Simulation summary

CaO4Br2 (Ccce), on the lattice of SrO4Br2
functional: HSE06+D3
lowest optical phonon frequency at Γ (imaginary shown as negative): 73.74 cm-1

Li2BaGeO4 (I-42m)
functional: GGA-PBEsol
static dielectric constant κ: 10.4

MnRhPtZn (F-43m)
functional: GGA-PBEsol
volume: 13.6 Å³ per atom

AlHf4N4 (I4/m)
functional: PET-OMat-S (machine-learned potential)
B_0: 180 GPa

Zr4S3SeTe4 (P3m1)
functional: r2SCAN+rVV10
lowest optical phonon frequency at Γ (imaginary shown as negative): 13.07 cm-1

Y3Ag2In (P4/mmm)
functional: HSEsol
DOS within ~0.4 eV of E_F: 0.546 states/eV per atom

AgTlSe (Pnma), -2.4% biaxial strain in the (010) plane, other dimensions held
functional: HSE06
calculated lowest direct bandgap: 1.167 eV
E(ε) − E(0): 8.075 meV atom⁻¹
average in-plane stress (tensile positive): -2.317 GPa

orthorhombic OsB2 (Pmmn), +1% biaxial strain in the (001) plane
functional: rMS-RPBEl
DOS within ~0.2 eV of E_F: 0.202 states/eV per atom
E(ε) − E(0): 3.780 meV atom⁻¹
average in-plane stress (tensile positive): 6.587 GPa